Computed values

PBEsol+DMFT gives S3Ti2 [C2/m] (in the Sc2S3 lattice) a largest lasting moment of a d shell in the paramagnet of 0.725 μB, a largest instantaneous moment of a d shell of 1.622 μB and a mass enhancement of the quasiparticles of 1.602.
PBEsol+DMFT predicts that LiNiSiY [F-43m] has a largest lasting moment of a d shell in the paramagnet of 0.000 μB and a largest instantaneous moment of a d shell of 0.999 μB.
PBEsol+DMFT gives Ba2MnO6Te [Fm-3m] ((001) biaxial strain, ε = -1.5%) (remark: not the ground state) a largest lasting moment of a d shell in the paramagnet of 4.795 μB and a largest instantaneous moment of a d shell of 4.816 μB.
PBEsol+DMFT predicts that CoN2Ti4Zn [Amm2] has a largest lasting moment of a d shell in the paramagnet of 0.212 μB, a largest instantaneous moment of a d shell of 1.611 μB and a mass enhancement of the quasiparticles of 1.272.
PBEsol+DMFT gives HfTiSi2S8 [I-4m2] (-2.25% uniaxial strain along [100]) a largest lasting moment of a d shell in the paramagnet of 0.070 μB and a largest instantaneous moment of a d shell of 1.474 μB.
PBEsol+DMFT gives AsC2InMo4 [P-6m2] a largest lasting moment of a d shell in the paramagnet of 0.144 μB, a largest instantaneous moment of a d shell of 1.758 μB and a mass enhancement of the quasiparticles of 1.117.
PBEsol+DMFT predicts that CoCuNi2 [P4/mmm] has a largest lasting moment of a d shell in the paramagnet of 1.522 μB and a largest instantaneous moment of a d shell of 1.811 μB.
PBEsol+DMFT predicts that 1T-PdSe2 [P-3m1] (+2.25% shear strain between [0001] and [1-100]) has a largest lasting moment of a d shell in the paramagnet of 0.039 μB, a largest instantaneous moment of a d shell of 0.960 μB and a mass enhancement of the quasiparticles of 1.037.